r2SCAN+rVV10 predicts that a P4bm Ba$_2$TiSi$_2$O$_8$(100)/Fm$\bar{3}$m SrSe(100) stack has a work per unit area to separate the interface into two free surfaces of 0.586 J m-2, a shortest film–substrate distance of 2.37 Å and an interface dipole Δ of -0.690 eV.
r2SCAN+rVV10 predicts that Fm-3m ZrN(100) on Cmcm CaSO4(010) (remark: this method failed a lab check: work of separation) has a work per unit area to separate the interface into two free surfaces of 0.732 J m-2.
r2SCAN+rVV10 gives a Pm$\bar{3}$m NdB$_6$(111)/Im$\bar{3}$m W(111) stack a work per unit area to separate the interface into two free surfaces of 3.15 J m-2, a shortest film–substrate distance of 2.05 Å and a ΔΦ (NdB$_6$ relative to W) of -0.234 eV.
r2SCAN+rVV10 gives P63/mmc Ti2AlN(0001) on Fm-3m Cu(100), fit 2 a work per unit area to separate the interface into two free surfaces of 4.46 J m-2, a shortest film–substrate distance of 2.51 Å and a ΔΦ (Ti$_2$AlN relative to Cu) of 0.289 eV.
r2SCAN+rVV10 gives a Fd$\bar{3}$m La$_2$Hf$_2$O$_7$(110)/Fm$\bar{3}$m CdF$_2$(110) stack a work per unit area to separate the interface into two free surfaces of 1.36 J m-2, a shortest film–substrate distance of 2.11 Å and an interface dipole Δ of 0.274 eV.
r2SCAN+rVV10 gives Pm-3m Ca3BiN(100) on Fm-3m CaTe(100) a work per unit area to separate the interface into two free surfaces of 0.782 J m-2, a shortest film–substrate distance of 2.27 Å and an interface dipole Δ of -0.932 eV.
r2SCAN+rVV10 gives a P6$_3$/mmc Ti$_2$GaC(0001)/P6$_3$/mmc MoSe$_2$(0001) stack (remark: this method failed a lab check: work of separation) a work per unit area to separate the interface into two free surfaces of 1.89 J m-2.
r2SCAN+rVV10 predicts that a P4/mmm MnPt(001)/Pm$\bar{3}$m YPt$_3$(110) stack, fit 2 has a work per unit area to separate the interface into two free surfaces of 4.20 J m-2, a shortest film–substrate distance of 2.40 Å and a ΔΦ (MnPt relative to YPt$_3$) of -0.372 eV.
r2SCAN+rVV10 gives I4/mcm W5Si3(100) on Fm-3m TaN(100) a work per unit area to separate the interface into two free surfaces of 2.27 J m-2, a shortest film–substrate distance of 2.08 Å and a ΔΦ (W$_5$Si$_3$ relative to TaN) of 1.39 eV.
r2SCAN+rVV10 predicts that a Fddd TiSi$_2$(111)/F$\bar{4}$3m GaAs(110) stack (remark: this method failed a lab check: work of separation) has a work per unit area to separate the interface into two free surfaces of 1.02 J m-2.
r2SCAN+rVV10 gives P-62m Pt2Ge(10-11) on Fm-3m Cu(111), fit 2 a work per unit area to separate the interface into two free surfaces of 3.01 J m-2, a shortest film–substrate distance of 2.47 Å and a ΔΦ (Pt$_2$Ge relative to Cu) of 0.240 eV.
r2SCAN+rVV10 gives an Imma MgB$_7$(011)/F$\bar{4}$3m GaSb(110) stack a work per unit area to separate the interface into two free surfaces of 1.70 J m-2, a shortest film–substrate distance of 2.03 Å and an interface dipole Δ of 0.553 eV.